Calculated properties

| compound | symmetry | system | functional | remark | isotropic ⁴⁷Ti hyperfine coupling a [MHz] | axial ⁴⁷Ti hyperfine coupling b (A∥ = a + 2b) [MHz] | quadrupole coupling eQVzz/h of ⁴⁷Ti [MHz] | net spin on the atom (in its Voronoi cell) [electrons] |
|---|---|---|---|---|---|---|---|---|
| anatase TiO2 | I41/amd | N on O's site next to N on O's site, charge -1, spin 1/2, about C1 symmetry, nucleus: Ti with 2 N at 1.87 to 1.96 Å and 4 O at 1.96 to 2.04 Å, 1.96 Å from the atom with the most spin | PBEsol on HSE06 geometries | this charge is never the stable one | 2.22 | -0.17 | 25.0 | -0.036 |